Formula; Space group; System; experiment; Method; Result
half-Heusler MgPdSb; F-43m; -; a = 6.283 Å (filled zincblende type); DFT-r2SCAN; "density 6.724 g/cm³; mean distance to the nearest neighbour 2.726 Å; lattice constant a 6.295 Å; mean distance from the Pd site to its 8 nearest neighbours 2.726 Å"
Hf3NbN3; R3m; -; -; DFT-r2SCAN; "density 12.24 g/cm³; mean distance to the nearest neighbour 2.223 Å; lattice constant a 3.181 Å; lattice constant c 31.13 Å; mean distance from the Nb site to its 6 nearest neighbours 2.234 Å"
rhombohedral Ir2NiAu2; #166; -; -; DFT-r2SCAN; "density 18.64 g/cm³; mean distance to the nearest neighbour 2.649 Å; lattice constant a 2.782 Å; lattice constant c 33.39 Å; mean distance from the Au site to its 12 nearest neighbours 2.777 Å"
γ′-AlPt3; -; -; "a = 3.876 Å (Cu3Au type); AlPt3 (phase not stated): density = 17.453 g/cm³ (X-ray)"; DFT-r2SCAN; "density 17.28 g/cm³; mean distance to the nearest neighbour 2.750 Å; lattice constant a 3.889 Å; mean distance from the Pt site to its 12 nearest neighbours 2.750 Å"
InSb-I; -; -1% [110] uniaxial strain; unstrained InSb (F-43m): density = 5.78 g/cm³ (300 K); DFT-r2SCAN; "density 5.601 g/cm³; mean distance to the nearest neighbour 2.832 Å; shortest distance from In to its first shell of neighbours 2.832 Å; longest distance from In to its first shell of neighbours 2.838 Å; mean transverse strain 0.288 %"
rhombohedral C5Sn3; #160; -; -; DFT-r2SCAN; "density 6.214 g/cm³; mean distance to the nearest neighbour 1.957 Å; lattice constant a 3.408 Å; lattice constant c 33.17 Å; mean distance from the C site to its 4 nearest neighbours 2.050 Å"
trigonal ordered Hg0.5Cd0.5S; #156; -; -; DFT-PBEsol; "density 6.220 g/cm³; mean distance to the nearest neighbour 2.534 Å; lattice constant a 4.150 Å; lattice constant c 6.751 Å; mean distance from the Cd site to its 4 nearest neighbours 2.530 Å"
rhombohedral NaAlHf2O6; #146; -; -; DFT-HSE06; "density 7.271 g/cm³; mean distance to the nearest neighbour 1.985 Å; lattice constant a 5.274 Å; lattice constant c 14.30 Å; mean distance from Hf to its 6 nearest neighbours 2.096 Å"
rhombohedral Nb2AlC; #160; -; Nb2AlC (P63/mmc): density = 6.5 g/cm³ (theoretical density from lattice parameters); DFT-r2SCAN; "density 6.415 g/cm³; mean distance to the nearest neighbour 2.352 Å; lattice constant a 3.095 Å; lattice constant c 21.04 Å; mean distance from the Al site to its 13 nearest neighbours 3.027 Å"
cubic In4SbN3; #221; -; -; DFT-r2SCAN; "density 7.489 g/cm³; mean distance to the nearest neighbour 2.585 Å; lattice constant a 5.169 Å; mean distance from the N site to its 6 nearest neighbours 2.585 Å"
tetragonal Zr5TaIr2; #115; -; -; DFT-r2SCAN; "density 11.04 g/cm³; mean distance to the nearest neighbour 2.728 Å; lattice constant a 5.368 Å; lattice constant c 5.334 Å; mean distance from the Zr site to its 14 nearest neighbours 3.115 Å"
trigonal Ca3Cu2; #164; -; -; DFT-r2SCAN; "density 3.080 g/cm³; mean distance to the nearest neighbour 2.987 Å; lattice constant a 5.017 Å; lattice constant c 6.118 Å; mean distance from the Cu site to its 11 nearest neighbours 3.171 Å"
monoclinic SbS2; #5; -; -; rVV10; "density 4.181 g/cm³; mean distance to the nearest neighbour 2.381 Å; lattice constant a 15.68 Å; lattice constant b 3.994 Å; lattice constant c 11.65 Å; β of the conventional cell 125.9 °"
rhombohedral CdSnN2; #166; -; -; DFT-r2SCAN; "density 8.456 g/cm³; mean distance to the nearest neighbour 2.283 Å; lattice constant a 3.255 Å; lattice constant c 16.64 Å; mean distance from the Sn site to its 6 nearest neighbours 2.225 Å"
rhombohedral MgHf2C; #160; -; -; DFT-r2SCAN; "density 8.956 g/cm³; mean distance to the nearest neighbour 2.511 Å; lattice constant a 3.278 Å; lattice constant c 23.51 Å; mean distance from the Hf site to its 3 nearest neighbours 2.257 Å"
monoclinic ordered LuCuSTe0.5Se0.5; #8; -; -; DFT-HSE06; "density 6.784 g/cm³; mean distance to the nearest neighbour 2.490 Å; lattice constant a 14.51 Å; lattice constant b 3.946 Å; lattice constant c 7.003 Å; β of the conventional cell 114.1 °"